| formula | space group | theory | remark | result |
|---|---|---|---|---|
| KBaPtBi | Ama2 | r2SCAN+rVV10 | - | formation energy -0.66 eV/atom |
| V4Mo3Tc(1 0 1) surface | I4/mmm | r2SCAN meta-GGA | - | work function 4.06 eV |
| Re6GaAs13 | R3m | HSE06 hybrid DFT | - | calculated band gap 1.29 eV |
| LiSrAs(10-11) surface | P-6m2 | r2SCAN+rVV10 | may be polar | surface energy 0.77 J/m2 |